B3LYP-D4/C-PCM gives the aqueous cleavage of the Si-Si bond of SiH-Si at a corner of a ten-atom cage cut from silicon and capped with H, as on a (111) face (a cluster model of silicon) by OH⁻ (3 further explicit waters, etchant at 1 mol/L, direct path with no adduct) (remark: this method missed its lab check) a Gibbs energy rise at 25 °C (between the two points that set ωB97M-V's barrier) of 82.5 kJ/mol. B3LYP-D4/C-PCM predicts that the aqueous cleavage of the Si-Si bond of SiH(OH)-SiH2 in the ring SiH(OH)(SiH2)3 (a cluster model of amorphous silicon) by HF (1 M etchant, 3 more waters treated explicitly, associative channel) (remark: this method missed its lab check) has a Gibbs energy rise at 25 °C (between the two points that set ωB97M-V's barrier) of 60.0 kJ/mol. B3LYP-D4/C-PCM gives H3PO4-induced splitting of AlF2(H2O)-OAl(OH)2(H2O) (Al2O3 model cluster) at its Al–O bond under aqueous conditions (3 additional explicit H₂O, etchant at 1 mol L⁻¹, path starting with binding of the new group at the metal center) (remark: this method missed its lab check; the metal has fewer neighbors than in many solids, so may react far more easily than its film; the metal may hold too few waters; ωB97M-V's barriers on metals are below measured ones; forms with a further bridge, which can be much lower, were left out) a Gibbs energy rise at 25 °C (between the two points that set ωB97M-V's barrier) of 35.3 kJ/mol. B3LYP-D4/C-PCM gives the breaking of the B–F bond of [B(OH)3-F]⁻(aq) by a water molecule with the aid of HF (microsolvated by 3 additional H2O, c(etchant) = 1 mol/L, dissociative path) (remark: this method missed its lab check) a Gibbs energy rise at 25 °C (between the two points that set ωB97M-V's barrier) of 28.9 kJ/mol.